DFT results

NbNi₂ (I4/mmm, No. 139), neutral Ni vacancy (V_Ni), 27-site supercell
functional: r²SCAN
average outward displacement of the defect's nearest neighbors: 0.002 angstrom
greatest distance moved by any host atom: 0.134 angstrom

silver selenogallate (P4̄m2, No. 115), neutral Ag antisite on the Se site (Ag_Se), 32-site supercell
functional: r²SCAN
average outward displacement of the defect's nearest neighbors: 0.134 angstrom
greatest distance moved by any host atom: 0.418 angstrom

MgCd₄HgS₆ (Cm, No. 8), neutral S vacancy (V_S) (site 4 of 6), 36-site supercell
functional: HSE
average outward displacement of the defect's nearest neighbors: -0.218 angstrom
greatest distance moved by any host atom: 1.236 angstrom

Zr₄InC₂Se (P6̄m2, No. 187), neutral Zr vacancy (V_Zr) (site 2 of 2), 32-site supercell
functional: r²SCAN
average outward displacement of the defect's nearest neighbors: 0.141 angstrom
greatest distance moved by any host atom: 0.142 angstrom

TaRuP (Pnma), neutral Ta vacancy, 24-atom cell
functional: r²SCAN
average outward displacement of the defect's nearest neighbors: -0.008 angstrom
greatest distance moved by any host atom: 0.091 angstrom

MgLa2Pd2 (P4/mbm), neutral La vacancy, 30-atom cell
functional: r²SCAN
average outward displacement of the defect's nearest neighbors: -0.028 angstrom
greatest distance moved by any host atom: 0.160 angstrom

SrAg₃Ga₉ (P1̄, No. 2), neutral Ga vacancy (V_Ga) (5-fold site), 26-site supercell
functional: GGA-PBEsol
remark: doubtful: the result may have an error that comes from the set-up or the analysis
average outward displacement of the defect's nearest neighbors: -0.050 angstrom

Hf₆RuIn₂ (P6̄2m, No. 189), neutral Ru antisite on the Hf site (Ru_Hf) (14-fold site), 27-site supercell
functional: r²SCAN
average outward displacement of the defect's nearest neighbors: -0.114 angstrom
greatest distance moved by any host atom: 0.382 angstrom

La₂ScPt₃Si₄ (P4̄m2, No. 115), neutral Sc antisite on the Pt site (Sc_Pt) (4-fold site), 30-site supercell
functional: r²SCAN
average outward displacement of the defect's nearest neighbors: 0.064 angstrom
greatest distance moved by any host atom: 0.135 angstrom

ordered Mg₀.₄Cd₀.₂Zn₀.₄Se (I4̄m2, No. 119), neutral Mg vacancy (V_Mg), 30-site supercell
functional: r²SCAN
average outward displacement of the defect's nearest neighbors: -0.046 angstrom
greatest distance moved by any host atom: 0.078 angstrom

Ca₂TaPt₃Ge₄ (P4̄m2, No. 115), neutral Pt vacancy (V_Pt) (5-fold site), 30-site supercell
functional: r²SCAN
average outward displacement of the defect's nearest neighbors: -0.159 angstrom
greatest distance moved by any host atom: 0.231 angstrom

Au4Ag3Al (P4/mmm), neutral Au vacancy (13-fold site), 32-atom cell
functional: r²SCAN
average outward displacement of the defect's nearest neighbors: -0.056 angstrom
greatest distance moved by any host atom: 0.146 angstrom

CdHg6Te7 (Cm), neutral Hg vacancy (site 6 of 6), 42-atom cell
functional: r²SCAN
average outward displacement of the defect's nearest neighbors: -0.244 angstrom
greatest distance moved by any host atom: 0.276 angstrom

ordered Hf₀.₂₅Ti₀.₇₅O₂ (C222, No. 21), neutral Hf antisite on the Ti site (Hf_Ti) (site 2 of 2), 36-site supercell
functional: r²SCAN
average outward displacement of the defect's nearest neighbors: 0.078 angstrom
greatest distance moved by any host atom: 0.091 angstrom

LaSc₃Zn₄ (P4/mmm, No. 123), neutral Sc vacancy (V_Sc) (site 3 of 3), 32-site supercell
functional: r²SCAN
average outward displacement of the defect's nearest neighbors: -0.398 angstrom
greatest distance moved by any host atom: 0.409 angstrom

La₆AsP₂Te₃ (P1̄, No. 2), neutral Te vacancy (V_Te) (site 1 of 2), 36-site supercell
functional: r²SCAN
average outward displacement of the defect's nearest neighbors: -0.002 angstrom
greatest distance moved by any host atom: 0.041 angstrom

Mo₂VSnS₈ (P3m1, No. 156), neutral Mo vacancy (Vac_Mo) (site 1 of 2), 36-site supercell
functional: r²SCAN+rVV10
average outward displacement of the defect's nearest neighbors: 0.061 angstrom
greatest distance moved by any host atom: 0.331 angstrom

TiMo₃S₆Se₂ (Pm, No. 6), neutral Ti antisite on the Mo site (Ti_Mo) (site 3 of 3), 24-site supercell
functional: r²SCAN+D3(BJ)
average outward displacement of the defect's nearest neighbors: -0.004 angstrom
greatest distance moved by any host atom: 0.028 angstrom

ScGa₃Al₂N₆ (P4̄m2, No. 115), neutral Ga antisite on the Al site (Ga_Al), 48-site supercell
functional: r²SCAN
average outward displacement of the defect's nearest neighbors: 0.049 angstrom
greatest distance moved by any host atom: 0.050 angstrom

Pt₂Cu (P3m1, No. 156), neutral Cu vacancy (V_Cu) (next to 5 Cu and 7 Pt), 36-site supercell
functional: r²SCAN
average outward displacement of the defect's nearest neighbors: -0.018 angstrom
greatest distance moved by any host atom: 0.032 angstrom

Rb₂LaBiSe₄ (P2/m, No. 10), neutral Rb antisite on the La site (Rb_La), 32-site supercell
functional: r²SCAN
average outward displacement of the defect's nearest neighbors: 0.248 angstrom
greatest distance moved by any host atom: 0.297 angstrom

RbMg₄Sb₃ (R3̄m, No. 166), neutral Rb vacancy (V_Rb), 32-site supercell
functional: r²SCAN
average outward displacement of the defect's nearest neighbors: 0.000 angstrom
greatest distance moved by any host atom: 0.068 angstrom

perovskite LiNiH₃, neutral H vacancy (V_H), 40-site supercell
functional: r²SCAN
average outward displacement of the defect's nearest neighbors: -0.026 angstrom
greatest distance moved by any host atom: 0.087 angstrom

mercury diiodide, neutral Hg vacancy (V_Hg) in a sheet, 24-site supercell
functional: r²SCAN
remark: doubtful: the result may have an error that comes from the set-up or the analysis
average outward displacement of the defect's nearest neighbors: -0.583 angstrom